Calculated properties

When a surface Hf atom (bonded to 5 O, and to O of the adsorbate; 0.8 Å below the adsorbate-free surface's top heavy atom) beside adsorbed atomic O on bare monoclinic HfO2(001) (coverage 0.95 per nm²) is calculated with r2SCAN ΔSCF on r2SCAN+rVV10 geometries (remark: its lab check passed, but had no case like this; the surface is metastable, as it has a lower form; less sure for a transition metal in a compound), the core-level Hf 4f7/2 binding-energy shift (relative to the substrate's own line) is 0.12 eV, the initial-state part of the Hf 4f7/2 shift (relative to the substrate's own line) is -0.02 eV and the final-state (screening) part of the Hf 4f7/2 shift (relative to the substrate's own line) is 0.14 eV.